First-principles data

| formula | symmetry | case | method | remark | result | observed |
|---|---|---|---|---|---|---|
| SbSe3Si | R-3, #148 | - | MACE-MPA-0+D3(BJ) (machine-learned potential) | - | E_f -0.3 eV/atom | - |
| tin platinum sulfide (SnPt2S6) | C2/m, #12 | - | r2SCAN | - | electron effective mass 0.62 mₑ | - |
| β-Ga2O3 | - | +3% biaxial strain parallel to (010) | rVV10 | - | E_strain 17.99 meV per atom; mean in-plane stress σ∥ (positive = tensile) 8.943 GPa | - |
| Cs4AuHCl2 | P2/m | +1.5% uniaxial strain along [010] | PET-MAD-S 1.6 (machine-learned potential) | - | E_strain 0.368 meV per atom; uniaxial normal stress (compression negative) 0.190 GPa | - |
| GaInPSb | P3m1, #156 | - | HSE06 | without LO-TO splitting | maximum zone-center phonon frequency (no LO-TO splitting) 334 cm^-1 | - |
| FRuSe | P3m1, #156 | using the RuSF cell parameters | rVV10 | - | minimum optical phonon frequency ω_min at the Γ point (imaginary modes negative) 208.1 cm^-1 | - |
| NaAgF2 | R-3m | - | PBEsol | - | electron effective mass 0.93 mₑ | - |
| S5TeTiV2 | P3m1, #156 | - | rVV10 | - | single-crystal elastic constant C13 13.56 GPa; single-crystal elastic constant C33 49.23 GPa; single-crystal elastic constant C44 6.44 GPa; highest spin moment of any atom 0.789 Bohr magnetons; Poisson's ratio (Voigt–Reuss–Hill average) 0.305 | - |
| Bi2Te2O7 | C2/m | -1% uniaxial strain along [100] | PBEsol | - | mean atomic volume 16 Å3/atom | - |
| intermetallic VCr3 | Immm, #71 | - | HSE12s | - | minimum optical phonon frequency ω_min at the Γ point (imaginary modes negative) 227.8 cm^-1 | - |
| intermetallic ZnPtSn | F-43m, #216 | using the MgPtSn cell parameters | r2SCAN | - | average nearest-neighbour interatomic distance 2.727 Å; Zn-site bond length averaged over the 4 nearest neighbours 2.727 Å | - |
| yttrium aluminum oxide (YAlO3) | R-3c, #167 | +2.4% biaxial strain parallel to (0001) | HSE06+BSE | - | real part of the complex refractive index at 589 nm with excitonic effects 2.087 | unstrained YAlO3 (Pnma): refractive index 1.938 (at 589 nm) |
| Ag2CuSbTe4 | I-42m | - | HSE06 | - | mean atomic volume 32 Å3/atom | - |
| GePb2Si5 | P3m1, #156 | - | PET-OMat-S (machine-learned potential) | - | Hill shear modulus 31.08 GPa; VRH-averaged elastic modulus E 78.50 GPa; single-crystal elastic constant C11 95.60 GPa; single-crystal elastic constant C12 35.43 GPa; single-crystal elastic constant C13 29.88 GPa; single-crystal elastic constant C33 116.2 GPa | - |
| intermetallic ZrWAg | P4/nmm, #129 | - | PBEsol | - | minimum optical phonon frequency ω_min at the Γ point (imaginary modes negative) 84.28 cm^-1; phonon-limited basal-plane resistivity at 300 K 19.16 micro-ohm cm; 300 K lattice-scattering resistivity along c 24.98 micro-ohm cm; total EPC strength λ 0.360; average distance an electron travels between collisions at 300 K 7.598 nm | - |
| intermetallic Ir3Ga | Cmmm, #65 | - | r2SCAN+SOC | - | E_f -0.2 eV/atom | - |